DFT results

crystal; space group; system; theory; remark; result
PbFe2(AsO4)2(OH)2; C2/m; (201) surface, ending in O over 2 O; r2SCAN+U; -; surface energy per unit area 0.49 J m⁻²
SeS; Fddd; (001) surface, ending in Se over 2 S; r2SCAN+rVV10; -; shift of the outer Se atoms toward the vacuum, relative to the slab midplane 0.01 Å
trigonal BaYPt2Zn2; P-3m1, trigonal; (10-11) surface plane, terminated by Pt over Zn and, on the other side, terminated by Y over Pt; DFT (r2SCAN); -; "surface energy γ̄ (mean of top and bottom surfaces) 1.05 J m⁻²; isotropic part of the mean tensile surface stress 0.3 N/m"
orthorhombic BaMgO2; Cmcm, orthorhombic; Li_Mg; r2SCAN with HSE06 band edges; further charges may be stable; "zero-phonon line (ZPL) for electron capture at q = 0 3.59 eV; E_rel (e⁻ capture at q = 0) 0.86 eV; mean phonon energy of the q → q − 1 electron-capture transition with q = 0 46 meV; lower-bound Huang-Rhys factor for capture of an electron by the defect with charge 0 18.8; classical CC-diagram barrier to nonradiative electron trapping by a defect of charge 0 2.15 eV; vertical emission energy for radiative electron capture by the 0 state 2.73 eV"
C; -; Ga migration by the interstitial mechanism, diamond-cubic, charge +1; RPA+ on r2SCAN's orbitals; -; barrier height for migration in the [0 1 1] direction 3.29 eV
monoclinic hafnium zirconate; P2_1, monoclinic; (001) surface plane, terminated by O over O and Zr, from the bulk band edges; hybrid DFT (HSE06); -; EA 2.85 eV
K2GeF6; P-3m1; Al on Ge's site; hybrid DFT (HSE06); further charges may be stable; "E(0/−1) - E_VBM 1.97 eV; E_CBM - E(0/−1) 6.77 eV"
wurtz-kesterite Ag2ZnSiS4; -; N_S, on the 2a site, fractional coordinates 0.61, 0.13, 0.01; DD-RSH-CAM; -; "E(+2/+1) - E_VBM 0.21 eV; E_CBM - E(+2/+1) 3.33 eV; E(+1/0) - E_VBM 0.60 eV; E_CBM - E(+1/0) 2.94 eV; E(0/−1) - E_VBM 0.67 eV; E_CBM - E(0/−1) 2.87 eV"
triclinic Nd2(C2O4)3·6H2O; P-1, triclinic; (1-10) surface plane, terminated by H over a half layer of O2H2, H, H, a half layer of O, H, a half layer of O, NdOH (out of NdO2H2), O and CO2; r2SCAN+rVV10; -; shift of the outer H atoms toward the vacuum, relative to the slab midplane 0.23 Å
orthorhombic NaCrF6; Pnma, orthorhombic; (001) surface plane, terminated by F over 2 F and Cr, from the bulk band edges; r2SCAN+U; -; EA 8.34 eV
orthorhombic TaMoO4; Cmmm, orthorhombic; -; r2SCAN+U; -; abs(m_spin) on Mo (SOC) 1.72 Bohr magnetons
β-gallium sesquioxide; -; V_O-mediated Cl_O diffusion, q = +1; RPA+ on r2SCAN's orbitals; this method missed its lab check; barrier height for migration in the [0 1 0] direction 3.99 eV
monoclinic NaSr2OsO6; P2_1/c, monoclinic; (001) surface plane, terminated by O over 2 Sr and, on the other side, terminated by 2 O over NaOs; DFT (r2SCAN); -; "surface energy γ̄ (mean of top and bottom surfaces) 0.94 J m⁻²; isotropic part of the mean tensile surface stress -0.1 N/m"
cubic PtIn6Ge2O9; Fm-3m, cubic; Eu_In; r2SCAN with HSE06 band edges; -; photoluminescence linewidth at room temperature for recombination of a valence-band hole with the defect in charge state 0 0.40 eV
orthorhombic BaSrMgAsP; Cmc2_1, orthorhombic; (010) surface plane, terminated by Ba over P; r2SCAN+rVV10; -; surface energy per unit area 0.84 J m⁻²
rhombohedral CaFe2Sb2(PO4)6; R-3, rhombohedral; (10-14) surface plane, terminated by a half layer of O over 2 O and FeSb; r2SCAN+U; -; local magnetic moment of the topmost Fe atoms 3.84 Bohr magnetons